Simulation summary

Ta2NaKO6 in P4/mmm, #123, Nb_Ta center, 1-in-6 replacement by HSE06@PBE → calculated widest gap near the Fermi level 3.835 eV, calculated gap between filled and empty levels 3.835 eV
Ge3Si3N8 in R3, #146, V_N^0 center (next to 2 Ge and 1 Si), 28-site supercell by HSE06 (remark: doubtful: the k-mesh, or the interpolation on it, may be too coarse) → calculated widest gap near the Fermi level 1.796 eV, calculated gap between filled and empty levels 0.000 eV, net spin moment of the cell 0.250 μB, largest spin moment on one atom 0.043 μB